At the PBEsol on r2SCAN geometries level, interstitial Pd in Ta2AlC (P63/mmc) (remark: not checked against measurements) shows a solution energy of Pd relative to bulk Pd of 0.27 eV.

According to DFT (r2SCAN), the V_C–I complex in TaC (Fm3̄m) (I coordinated by 6 Ta and 12 C, vacancy formation energy included, I from HI releasing H₂, removed C referenced to elemental C) (remark: not checked against measurements; the small cell strains the trapped impurity, raising its energy) has a dissolution energy neglecting zero-point vibrations of 9.52 eV and a heat of solution with zero-point correction of 9.55 eV.